triclinic Cu5Al25TeS39 (P1); the study of doping limits (r²SCAN+rVV10, against HSE06's band edges); p-type doping limit above the valence-band top 1.11 eV; n-type doping limit below the conduction-band bottom 0.78 eV; lower doping limit 0.78 eV
orthorhombic ZnBeSe2 (Pmn21); the study of doping limits (r²SCAN, against HSE06's band edges); p-type doping limit above the valence-band top -0.77 eV; n-type doping limit below the conduction-band bottom 0.93 eV